Within transition-state theory on optB88-vdW//r2SCAN+rVV10, the reaction O-H* + Hf(MeCp)2Me2 → O-Hf(MeCp)2Me* + CH4 (Hf(MeCp)2Me2 = dimethylbis(methylcyclopentadienyl)hafnium) on amorphous SiO2 with 4.1 OH per nm² (1.45 nm² cell, gas at 10 Pa) (remark: r2SCAN+rVV10 missed its lab check on sticking probabilities; one patch of a glass that a learned potential made; the slab has a lower form) is found to have an Arrhenius activation energy referenced to the adsorbed state at 250 °C of 0.45 eV, a log10(k/s⁻¹) from the adsorbed state at 250 °C of 6.8, a log10 kr (reverse reaction, kr in s⁻¹) at 250 °C of -10.7 and a log10 of the probability of reaction per gas-surface collision at 250 °C of -0.1.